Calculations on germanium grain-boundary diffusion along the CSL Σ5 (310)[001] symmetric tilt boundary in face-centred cubic copper with RPBE (remark: the same calculation in r2SCAN missed its lab check) yield a migration barrier of the pair of substitutional Ge and a vacancy on Cu sites (along [001]) of 0.58 eV, a migration barrier of the pair of substitutional Ge and a vacancy on Cu sites (along [1-30]) of 0.72 eV, a migration barrier of the Ge interstitial or interstitialcy (along [001]) of 0.41 eV and a migration barrier of the Ge interstitial or interstitialcy (along [1-30]) of 0.75 eV.